{"compound": "amorphous InGaZnO4", "system": "Ga atom (bonded to 4 O; 2.87 Å from the defect) at interstitial H (charge -1; as H on metal; nearest metals Ga at 1.8 Å, In at 2.0 Å, Zn at 2.3 Å, Ga at 2.9 Å and In at 3.2 Å)", "method": "HSE06 on r2SCAN geometries", "remark": "such values missed their lab check; a learned potential made the glass; usually not the lowest form at this charge; includes a lasting rearrangement of the glass", "⁷¹Ga quadrupolar coupling constant C_Q [MHz]": 17.6}